Task: estimate the r2SCAN molecular dynamics result for the recoil ejection of Si2Br5 from the surface of clean Si(100)-p(2×2) buckled-dimer surface after addition of 13.5 Br atoms per nm² (1.925 eV of recoil energy imparted along the outward normal to the entire Si2Br5 moiety, attached via 1 Si–Si bond with its Si lying 3.48 Å beneath the topmost atom, 1.18 nm² simulation cell, 0 K, single run) (remark: may be off, as the trajectory didn't conserve energy well).
Answer: magnetic moment summed over the atomic spheres of the Si2Br5 at 59.45 fs 0.00 μB, magnetic moment summed over the atomic spheres of the Si2Br5 at 138.94 fs 0.00 μB, magnetic moment summed over the atomic spheres of the Si2Br5 at 365.5 fs 0.48 μB, magnetic moment summed over the atomic spheres of the Si2Br5 at 683.47 fs 0.50 μB, magnetic moment summed over the atomic spheres of the Si2Br5 at 961.7 fs 0.48 μB and magnetic moment summed over the atomic spheres of the Si2Br5 at 1231.97 fs 0.49 μB